Calculated properties

We ran r2SCAN+rVV10 on the band of the Hf-O stretch of OH bonded to Hf (mixed with the bend of OH bonded to Hf; the 3rd highest in wavenumber of 3 such; 2 modes per cell) at the reacting site before the step Hf-O-H* + SiH(NMe2)3 → Hf-O-SiH(NMe2)2* + HNMe2 (earlier: HfCl4 binds at O-H and loses Cl as HCl, then H2O replaces the grafted group's Cl with OH, releasing HCl (three times)) on hydroxylated α-cristobalite SiO<sub>2</sub>(101) (single silanols, 4.9 OH/nm²) (A<sub>cell</sub> = 1.6 nm²) (remark: not checked against measurements) and found that its absolute IR intensity A per cell (E-field perpendicular to the surface) is 14 km/mol.